| Crystal | Symmetry | Method | Mean hole mass [mₑ] |
|---|---|---|---|
| tetragonal ScOBr | P4/nmm | r²SCAN+D4, averaged at 300 K | 1.04 |